Calculations on SrGa2As2O7 (R32) with HSE06+D3 yield a theoretical minimum direct band gap of 5.54 eV, a theoretical energy gap including spin-orbit interaction of 5.38 eV, a density of 4.27 g/cm³ and a formation energy ΔEcp relative to the most competing phases of 32 meV atom⁻¹.
With r2SCAN+rVV10, we obtain for CuMnGaS3 (Cm) a density of 4.08 g/cm³, a formation energy ΔEcp relative to the most competing phases of 23 meV atom⁻¹ and a cohesive energy of the solid of 4.12 eV/atom.
With DFT (r2SCAN), we obtain for InGaSnO5 (P2/m, monoclinic) a mean atomic volume of 12.8 Å3/atom.
Calculations on the Fe2Co13 (-113) surface (P-1, triclinic) with RPBE yield an O adsorption energy (RPBE) of -0.334 eV.